rev-vdW-DF2 gives the reaction AlCpI2* → AlCpI* + I* on Al/Sc-terminated Al3Sc(111) a dTS(Al-I), breaking bond of 3.22 Å, a transition-state imaginary-mode wavenumber with immobile slab atoms, sign dropped of 19 cm^-1, a net Bader charge of the adsorbate at the transition state of -0.97 e and an E_ZPE(TS) − E_ZPE(IS) of -0.01 eV.

rev-vdW-DF2 gives the surface reaction Al(CH3)I2* → Al(CH3)I* + I* on the Al-terminated γ-TiAl(110) surface a dTS(Al-I), breaking bond of 3.16 Å, a transition-state imaginary-mode wavenumber with immobile slab atoms, sign dropped of 17 cm^-1, a net Bader charge of the adsorbate at the transition state of -1.08 e and an E_ZPE(TS) − E_ZPE(IS) of 0.00 eV.

rev-vdW-DF2 predicts that splitting of chemisorbed Al(CH3)I2 into adsorbed Al(CH3)I and an iodine adatom on Al-terminated Al3Ta(110) has a dTS(Al-I), breaking bond of 4.57 Å, a transition-state imaginary-mode wavenumber with immobile slab atoms, sign dropped of 16 cm^-1, a net Bader charge of the adsorbate at the transition state of -0.93 e and an E_ZPE(TS) − E_ZPE(IS) of -0.01 eV.

rev-vdW-DF2 predicts that Al(C2H5)I* → Al(C2H5)* + I* on the Al-terminated θ-CuAl2(001) surface (remark: the saddle has no imaginary mode on a rigid slab) has a dTS(Al-I), breaking bond of 3.74 Å, a net Bader charge of the adsorbate at the transition state of -0.43 e and an E_ZPE(TS) − E_ZPE(IS) of -0.01 eV.

rev-vdW-DF2 gives the reaction Al(CH3CH(CH2)CH3)I2* → Al(CH3CH(CH2)CH3)I* + I* on Al-terminated Al3Ti(110) a dTS(Al-I), breaking bond of 3.26 Å, a transition-state imaginary-mode wavenumber with immobile slab atoms, sign dropped of 21 cm^-1, a net Bader charge of the adsorbate at the transition state of -1.14 e and an E_ZPE(TS) − E_ZPE(IS) of 0.00 eV.